Task: estimate the harmonic transition-state theory on optB88-vdW//rev-vdW-DF2 result for the reaction CCCHO* → CHCC* + O* on Mo(111) (remark: the same calculation in rev-vdW-DF2 missed its lab check on barriers).
Answer: log10 k_f(200 °C) in s⁻¹ 9.0, log10 k_f(300 °C) in s⁻¹ 9.7, log10 k_f(400 °C) in s⁻¹ 10.3 and base-10 logarithm of the per-site reverse rate constant in s⁻¹ at 300 °C and unit coverages 0.6

Task: estimate the rev-vdW-DF2//r2SCAN+rVV10 result for the reaction Hf-N-H* + AlCl3 → Hf-N-AlCl2* + HCl (next cycle's ligand exchange; following N-H* + HfCl4 → N-HfCl3* + HCl and then N-HfCl3* + NH3 → N-HfCl2(NH2)* + HCl and then N-HfCl2(NH2)* + NH3 → N-HfCl(NH2)2* + HCl and then N-HfCl(NH2)2* + NH3 → N-Hf(NH2)3* + HCl; the grafted Hf is bonded to one N and two NH2 of the surface) on β-Si3N4(0001) substrate with reactive-site densities of 6.0 NH2/nm² and 6.0 NH/nm² (surface cell area 1.50 nm²) (remark: r2SCAN+rVV10 missed its lab check on barriers; the saddle may be that of another motion).
Answer: activation barrier from the adsorbed state 1.11 eV, transition state energy with respect to the isolated reactants -1.79 eV, reverse reaction barrier measured from an intermediate 0.52 eV and overall activation energy, largest rise from any state to a later one, with desorption included 1.51 eV

Task: estimate the PBEsol ΔSCF on HSE06 geometries result for an O atom (bonded to 2 Al at 1.76 to 1.78 Å with an angle of 126°; 1.0 Å into the amorphous Al2O3 from the interface) in a stack of a-Al2O3/β-Ga2O3(-201) (remark: atoms' shifts narrowly missed their lab check; one small model of the interface; the glass has partly ordered; includes this model's interface dipole).
Answer: O 1s CLS vs. the average BE in the β-Ga2O3 interior -0.20 eV, initial-state part of the O 1s shift (relative to the mean line inside the β-Ga2O3) -0.72 eV and final-state (screening) part of the O 1s shift (relative to the mean line inside the β-Ga2O3) 0.52 eV

Task: estimate the RPBE ΔSCF on r2SCAN+rVV10 geometries result for a C atom (bonded to 2 H, C and Ru, and to Ru of the surface) of intact adsorbed (2,4-dimethylpentadienyl)(ethylcyclopentadienyl)ruthenium on Ru(0001), with a quarter layer of O in hcp hollows (2×2) (coverage 0.99 per nm²) (remark: its lab check passed, but had no case like this).
Answer: C 1s XPS peak position on a Fermi-referenced binding-energy scale calibrated with one measured line 284.10 eV